bare bixbyite In2O3(111), surface In atom (bonded to 4 O, and to 2 F of the adsorbate; 1.2 Å below the adsorbate-free surface's top heavy atom) beside reacted F2 (split into 2 × F (on In)), coverage 0.56 per nm² by PBEsol ΔSCF on r2SCAN+rVV10 geometries (remark: its lab check passed, but had no case like this; its calibration, in a metal, may not carry over; other products may be lower) => In 3d5/2 core-level binding energy (CLBE, from the surface's pre-adsorption vacuum level, aligned to one measured peak) 449.89 eV